Computed values

When the gas-phase reaction ZrCl4(NCMe) → ZrCl4 + MeCN (NCMe: acetonitrile) is calculated with PBE0-D3(BJ) (remark: not checked against measurements), the bond dissociation enthalpy at 298 K is 65.6 kJ/mol and the reaction entropy at 298 K and 1 bar is 133 J/(mol K).

When gaseous Mo(cod)(CO)4 (name: tetracarbonyl(1,5-cyclooctadiene)molybdenum) is calculated with binary-encounter-Bethe (BEB) theory on Hartree-Fock orbitals with an ωB97M-V threshold (remark: not checked against measurements; Hartree-Fock's electronic state may differ from DFT's), the electron-impact ionization rate coefficient (Maxwellian electrons, kT = 2 eV) is 1.5e-15 m³/s, the electron-impact ionization rate coefficient (Maxwellian electrons, kT = 3 eV) is 8.6e-15 m³/s, the electron-impact ionization rate coefficient (Maxwellian electrons, kT = 5 eV) is 4.6e-14 m³/s and the electron-impact ionization rate coefficient (Maxwellian electrons, kT = 10 eV) is 2.2e-13 m³/s.

When adsorbed CCHC(CHC)CHC on Co(0001) is calculated with rev-vdW-DF2, the net Bader charge on the adsorbate is -1.63 e, the work function change on adsorption (one adsorbate per 0.85 nm²) is -0.54 eV and the highest harmonic wavenumber of the adsorbate is 3037 cm-1.

We ran r2SCAN on alpha-Ga2O3 (space group R-3c) and found that its lattice constant a is 4.996 Å and its lattice constant c is 13.465 Å. When it is measured, a = 4.979, c = 13.429 Å (α (corundum type), 297 K, X-ray diffraction).

We ran r2SCAN-D4/SMD//B3LYP-D4 on the aqueous cleavage of the Si-O bond of Si(CH2SiH3)(OH)2-OSiH3 (a cluster model of a low-k film or a silane's monolayer) by acid hydrolysis with H3O⁺ (3 further explicit waters, etchant at 1 mol/L, associative path) (remark: this method missed its lab check; probably too high, as the hydronium must stay beside the bond) and found that its Gibbs energy barrier at 25 °C (largest rise from the reactants or any minimum reached first) is 96.4 kJ/mol and its log10 of the Eyring rate per bond in s⁻¹ (25 °C, 1 mol/L of etchant) is -4.1.

We ran rev-vdW-DF2 on CN(ads) → C(ads) + N(ads) on IrAl(110) with Al/Ir termination (remark: not checked against measurements) and found that its reaction energy (each species adsorbed separately) is 1.18 eV.

We ran HSE06 ΔSCF on r2SCAN geometries on an O atom (neighbours In at 2.11 Å (which has 4 O), In at 2.19 Å (6 O), In at 2.20 Å (5 O); 3.16 Å from the defect) at an O vacancy holding one H (charge -1; as H on metal; the missing O was bonded to 3 In; nearest metals In at 2.1 Å, In at 2.2 Å, In at 2.4 Å, Ga at 2.9 Å and In at 3.5 Å) in In-Ga-Zn oxide (amorphous, 10:1:1 metal atomic ratio) (remark: not checked against measurements; a learned potential made the glass; it may ionize in a larger cell; metals trap two of the electrons, and in HSE06 such forms are almost never as stable as charge +1; includes a lasting rearrangement of the glass; without the cell's charged background, about 0.2 eV higher per unit of positive charge) and found that its core-level O 1s binding-energy shift (relative to its element's mean in the defect-free film) is -0.51 eV.

We ran r2SCAN on the lithium-magnesium pair (Li_{Zn}–Mg_{Zn}) in InGaZnO₄ (IGZO) (space group #10) (Ga and Zn ordered in rows, charge -1, atom: Mg with 5 O at 1.96 to 2.15 Å, part of the defect) and found that its Bader charge of Mg (ground state) is 1.67 e.

We ran optB88-vdW//rev-vdW-DF2 on Hf(NH)Cl₄(ads) → Hf(NH)Cl₃(ads) + Cl(ads) on HfN(100) with mixed Hf/N termination (remark: this method puts whole depositions too far uphill; the program warned about an electronic state) and found that its reaction energy (each species adsorbed separately) is -0.47 eV.

When the initial uptake of MoCl5 after the inhibitor pyridine (100 Pa; a layer with a one-molecule gap in each cell wherever it stays) on bare Mo(110) versus amorphous Ta2O5 with 4.7 OH per nm² (precursor at 10 Pa) is calculated with transition-state theory on r2SCAN+rVV10 (no better than guessing on published processes) (remark: this method missed its lab check on sticking probabilities; first steps on ideal surfaces, not a film's selectivity; one patch of a glass that a learned potential made; the slab has a lower form; this approach missed its lab check on selectivity; uptake on Mo(110) may be too high; uptake on Ta2O5 may be too high), the log10 of the uptake rate on Mo(110) over that on Ta2O5 (250 °C) is 0.0, the log10 of the uptake rate on Mo(110) over that on Ta2O5 (400 °C) is 0.0 and the log10 of the uptake rate on Mo(110) over that on Ta2O5 (550 °C) is 0.0.

When an As dangling bond (backed by one Al, one Ga and one In) near the interface of Al2O3 on As-terminated In0.5Ga0.5As(001) (1.0 Å into the In0.5Ga0.5As from interface 2, the lower As-terminated (001) face of In0.5Ga0.5As against Al2O3, total charge +1, reaction: As-H → bare As + H in a nearby bond) is calculated with r2SCAN (remark: one path at one site in one model; the bonds that change differ from those named; an end point may not be fully relaxed; more than one step, with one saddle converged; not checked against measurements), the energy of the transition state relative to the neutral passivated site alone and a hole at the valence edge of In0.5Ga0.5As is 1.56 eV.

We ran r2SCAN+rVV10 on rescaled r2SCAN geometries on the C–vacancy complex in Ir (iridium) (space group #225) (C next to 5 Ir, including the vacancy's formation, C taken from diamond) (remark: not checked against measurements) and found that its solution energy (without zero-point energy) is 3.46 eV.